## TlICl$_{2}$ (P6$_{3}$/mmc)
r2SCAN+rVV10 results
distance to the next valence band: 0.00 eV

## K2Pb2Te2S (C2/m)
r2SCAN+rVV10 results
distance to the next valence band: 0.98 eV

## Hg$_{2}$ZnS$_{3}$ (Cmc2$_{1}$)
DFT-r2SCAN results
distance to the next valence band: 0.00 eV

## BiCa4AsBr2 (P2/m, No. 10)
r2SCAN+rVV10 results
distance to the next valence band: 0.26 eV

## Na$_{3}$NdAc$_{2}$Te$_{6}$ (C2/m)
r2SCAN+rVV10 results
distance to the next valence band: 0.01 eV

## Li$_{2}$HfZrO$_{2}$N$_{2}$ (P4/mmm)
DFT-r2SCAN results
distance to the next valence band: 0.00 eV

## KCu$_{2}$TaSe$_{4}$ (Ama2)
r2SCAN+rVV10 results
distance to the next valence band: 0.01 eV

## kirchhoffite (CsSi$_{2}$BO$_{6}$)
DFT-r2SCAN results
distance to the next valence band: 0.00 eV

## C$_{14}$H$_{18}$N$_{4}$ (Pc)
r2SCAN+rVV10 results
distance to the next valence band: 0.00 eV

## Rb2BeGeCl6 (R3m)
r2SCAN+rVV10 results
distance to the next valence band: 1.32 eV

## NaTi$_{2}$N$_{3}$ (Cmcm)
DFT-r2SCAN results
distance to the next valence band: 0.56 eV

## ZnSbF$_{5}$ (Cc)
DFT-r2SCAN results
distance to the next valence band: 0.06 eV

## CaGa$_{2}$(SeO$_{3}$)$_{4}$ (P-1)
DFT-r2SCAN results
distance to the next valence band: 0.00 eV

## NaAg(NO$_{3}$)$_{2}$ (C2/c)
DFT-r2SCAN results
distance to the next valence band: 0.00 eV

## olivine-type cadmium orthogermanate
DFT-r2SCAN results
distance to the next valence band: 0.00 eV

## C$_{3}$H$_{4}$KN$_{9}$O$_{3}$ (P-1)
r2SCAN+rVV10 results
distance to the next valence band: 0.00 eV

## clinopyroxene zinc metasilicate
DFT-r2SCAN results
distance to the next valence band: 0.00 eV

## KAlCr$_{2}$O$_{8}$ (P-3m1)
DFT-r2SCAN results
distance to the next valence band: 0.14 eV

## Ba$_{2}$CdBiSb (Cmc2$_{1}$)
r2SCAN+rVV10 results
distance to the next valence band: 0.08 eV

## C$_{11}$H$_{12}$N$_{2}$O$_{3}$S (P-1)
r2SCAN+rVV10 results
distance to the next valence band: 0.10 eV

## LiGa(SO$_{4}$)$_{2}$ (C2/m)
DFT-r2SCAN results
distance to the next valence band: 0.31 eV

## CsMg$_{4}$P$_{3}$ (P4/mmm)
r2SCAN+rVV10 results
distance to the next valence band: 0.08 eV

## 4H-tin diselenide
r2SCAN+rVV10 results
distance to the next valence band: 0.00 eV

## Fr$_{2}$ZnSe$_{2}$ (Ibam)
r2SCAN+rVV10 results
distance to the next valence band: 0.02 eV